Simulation summary

compound & space group & system & functional & remark & result \\
\hline
monoclinic hafnium oxide & - & Ir at an interstitial site, μ$_{tot}$(q = +2) = 1 μB, μ$_{tot}$(q = +1) = 0 μB & HSE06 hybrid DFT & the host also self-traps holes; from an extrapolated curve; such barriers missed their lab check, and real ones can be far lower & classical capture barrier from the configuration-coordinate curves (hole capture at charge +1) 0.61 eV \\
beta-Ga2O3 & C2/m & N on O's site, on the O site with 3 Ga neighbours at a mean 1.91 Å, net spin 0 μB at charge +3 and 1 μB at charge +2, in a metastable form at charge +3 & HSE06 hybrid DFT & one charge is never the lowest (negative U); a lower electronic state was found; the host also self-traps holes; such barriers missed their lab check, and real ones can be far lower & classical capture barrier from the configuration-coordinate curves (hole capture at charge +2) 0.12 eV; Marcus capture barrier (hole capture at charge +2) 0.12 eV \\
GaN (gallium nitride) & - & complex formed by a Sn-for-Ga substitution and a N-site vacancy, μ$_{tot}$(q = +1) = 1 μB, μ$_{tot}$(q = 0) = 0 μB & HISS & such barriers missed their lab check, and real ones can be far lower & classical capture barrier from the configuration-coordinate curves (electron capture at charge +1) 0.01 eV; Marcus capture barrier (electron capture at charge +1) 0.00 eV; Marcus capture barrier (hole capture at charge 0) 1.39 eV \\
β-silicon nitride & - & Os-for-Si substitution, spin magnetic moments of 2 and 1 μB in charge states -4 and -5, respectively, metastable in charge state -4 & HSE06 hybrid DFT & one charge is never the lowest (negative U); an unsure charge correction; such barriers missed their lab check, and real ones can be far lower & classical capture barrier from the configuration-coordinate curves (electron capture at charge -4) 0.28 eV; Marcus capture barrier (electron capture at charge -4) 0.31 eV \\